| Formula | Space group | Case | Theory | Result |
|---|---|---|---|---|
| NiAl | Pmmn | - | DFT (LDA) | density of states within about 0.2 eV of the Fermi level 0.563 states/eV per atom; mean Fermi velocity 4.535 10⁵ m/s |
| Cu<sub>5</sub>Ge | R32 | - | r2SCAN-L | density of states within about 0.2 eV of the Fermi level 0.287 states/eV per atom |
| Ca<sub>2</sub>Pb<sub>3</sub>Bi<sub>2</sub>O<sub>2</sub> | P-4m2 | - | DFT-PBEsol | density of states within about 0.2 eV of the Fermi level 0.081 states/eV per atom; shear modulus (Hill average) 19.31 GPa; Young's modulus (Hill average) 51.71 GPa; elastic constant C11 91.96 GPa; elastic constant C12 53.99 GPa; elastic constant C13 38.44 GPa |
| CrB-type YSi | - | under uniaxial strain of -3% in the [010] direction | optPBE-vdW | density of states within about 0.2 eV of the Fermi level 0.522 states/eV per atom; mean Fermi velocity 4.371 10⁵ m/s; energy relative to the unstrained cell 12.67 meV/atom; uniaxial stress, positive in tension -6.296 GPa |
| LiHfCu<sub>4</sub> | F-43m | - | DFT-r2SCAN | density of states within about 0.2 eV of the Fermi level 0.533 states/eV per atom |
| MgPtZn | Pm | - | HISS | density of states within about 0.2 eV of the Fermi level 0.240 states/eV per atom |
| Sb<sub>3</sub>Se<sub>2</sub> | R-3m | under biaxial strain of -3.6% in the (0001) plane | r2SCAN+SOC | density of states within about 0.2 eV of the Fermi level 0.548 states/eV per atom; mean in-plane stress, positive in tension -2.649 GPa |
| HfNb<sub>3</sub> | Fm-3m | - | TPSS | density of states within about 0.2 eV of the Fermi level 1.649 states/eV per atom; mean Fermi velocity 4.518 10⁵ m/s |
| W2Ge3 | I4/mmm | - | DFT-r2SCAN | density of states within about 0.2 eV of the Fermi level 0.459 states/eV per atom; Drude plasma energy (mean over directions) 4.919 eV; Drude plasma energy (in the basal plane) 4.919 eV; Drude plasma energy (along c) 4.918 eV; resistivity times mean free path, ρλ (mean over directions) 13.07 10⁻¹⁶ Ω m²; resistivity times mean free path, ρλ (in the basal plane) 12.10 10⁻¹⁶ Ω m² |
| SrAu2AgAl2 | P-3m1 | - | AM05 | density of states within about 0.2 eV of the Fermi level 0.346 states/eV per atom |
| Sb<sub>2</sub>B<sub>3</sub>P<sub>4</sub>As | R3m | in the Al<sub>2</sub>B<sub>3</sub>P<sub>4</sub>As lattice | DFT-r2SCAN | density of states within about 0.2 eV of the Fermi level 0.200 states/eV per atom |
| AgSb | I4<sub>1</sub>/amd | - | DFT-r2SCAN | density of states within about 0.2 eV of the Fermi level 0.402 states/eV per atom; Drude plasma energy (mean over directions) 6.285 eV; Drude plasma energy (in the basal plane) 5.366 eV; Drude plasma energy (along c) 7.804 eV; resistivity times mean free path, ρλ (mean over directions) 12.24 10⁻¹⁶ Ω m²; resistivity times mean free path, ρλ (in the basal plane) 16.41 10⁻¹⁶ Ω m² |